Calculated properties

Q: What does WC give for MoN2 (P-6m2) (at 10 GPa)?
A: The calculated Eg is 1.01 eV.

Task: estimate the revTPSS result for CsZnInBr4Cl2 (#5).
Answer: calculated Eg 3.32 eV

Q: What does HSE give for Ca2IrSi (#38)?
A: The calculated Eg is 0.00 eV.

Task: estimate the r²SCAN result for AgCuIn2Se3S (#1).
Answer: calculated Eg 0.22 eV